HoMgSn (I4/mmm, no. 139) was studied in DFT (r2SCAN), where its nearest-neighbour Mg–Sn distance equals 3.07 Å and its nearest-neighbour Ho–Sn distance equals 3.11 Å.
Within DFT (r2SCAN), Zr2Rh4Ir2B (I4/mmm) is found to have an absorption cross section per unit volume of a small sphere in water from 400 to 700 nm of 7.5 μm²/μm³ and an absorption cross section per unit volume of a small sphere in water from 700 to 1350 nm of 5.3 μm²/μm³.
SrDy2O4 (Pnma) was studied in hybrid DFT (HSE06) (remark: 4f levels left out), where its calculated bandgap equals 5.2 eV.
Ge2IrRhSr (P4/nmm, no. 129) was studied in DFT (r2SCAN) (remark: metallic, and in good metals electrons carry most of the heat), where its bulk-to-shear modulus ratio equals 3.15, its speed of sound (longitudinal) equals 4.42 km/s, its S-wave velocity V_S equals 2.09 km/s, its average elastic wave velocity v_m equals 2.35 km/s, its Debye characteristic temperature equals 263 K and its minimum lattice thermal conductivity equals 0.68 W/m-K.
AgNbPd14 (P4/mmm, no. 123) was studied in DFT (r2SCAN), where its average atomic basin volume of niobium from Bader analysis equals 12.4 Å3, its average atomic basin volume of palladium from Bader analysis equals 15.4 Å3 and its average atomic basin volume of silver from Bader analysis equals 14.6 Å3.
Within DFT (r2SCAN), CuIr3Rh12 (P4/mmm, no. 123) is found to have an intraband plasma frequency of 5.54 eV, an rms Fermi velocity ⟨v_F²⟩^(1/2) of 3.74 ×10⁵ m/s, an electrical resistivity times electron MFP of 6.56 ×10⁻¹⁶ Ω m², a smallest principal plasma frequency of 4.53 eV, a maximum plasma frequency of 5.99 eV and a resistivity scaling figure of merit ρλ for the best axis of 5.76 ×10⁻¹⁶ Ω m².
AuCu3Pd12 (P4/mmm, no. 123) was studied in DFT (r2SCAN), where its density of states at the Fermi level equals 1.18 per eV per atom.
Within r2SCAN shifted to the HSE06 gap, Ho2O2Se (P-3m1, no. 164) (remark: 4f levels left out) is found to have an optical absorption edge at 1 μm⁻¹ (direct transitions only) of 4.13 eV, a calculated absorption onset relative to the band gap of 1.00 eV, an optical absorption edge at 10 μm⁻¹ (direct transitions only) of 4.88 eV, an α at 589 nm (direct transitions only) of 0.00 per μm and an ideal solar cell efficiency η (thickness L = 0.5 μm, direct absorption) of 0.1 %.
Within DFT (r2SCAN), Ga2RhZr6 (P-62m, no. 189) is found to have a product of resistivity and electron mean free path along the least favourable axis of 21.3 ×10⁻¹⁶ Ω m².
Within DFT (r2SCAN), RhPt5Zn4 (P4/mmm) is found to have a bare conduction-electron plasma energy E_p of 6.14 eV, a smallest principal value of unscreened ħω_p of 5.30 eV, a plasmonic quality factor −ε_1/ε_2 at 633 nm of 0.31, a solar absorptance at zero transmittance of 32 %, a T_vis of a 10 nm film of 24 % and a width of the energy range where the principal components of Re ε differ in sign of 0.00 eV.
Within DFT (r2SCAN), Nb5P4Pd4 (I4/m, no. 87) is found to have a mean imaginary part of the interband dielectric function from 800 to 2500 nm of 41.
Within DFT (r2SCAN), Ni2PtRh9 (P4/mmm, no. 123) is found to have a formation energy from the elements of 0.0 eV/atom.
Within r2SCAN+SOC, KNaLi2(SO4)2 (P212121) is found to have a r2SCAN gap with SOC of 6.19 eV.
IrO6RbW (Imma, no. 74) was studied in hybrid DFT (HSE06), where its calculated bandgap equals 1.0 eV.
AgGaTi2 (P4/mmm, no. 123) was studied in DFT (r2SCAN), where its electron occupation of the 4p subshell per gallium atom equals 2.5 and its barycentre of the filled part of the Ga 4p band referenced to the Fermi energy equals -3.34 eV.
Cr13W3 (Amm2, no. 38) was studied in DFT (r2SCAN), where its intraband plasma frequency equals 2.23 eV, its rms Fermi velocity ⟨v_F²⟩^(1/2) equals 3.86 ×10⁵ m/s, its electrical resistivity times electron MFP equals 42.5 ×10⁻¹⁶ Ω m², its smallest principal plasma frequency equals 2.19 eV, its maximum plasma frequency equals 2.27 eV and its resistivity scaling figure of merit ρλ for the best axis equals 41.1 ×10⁻¹⁶ Ω m².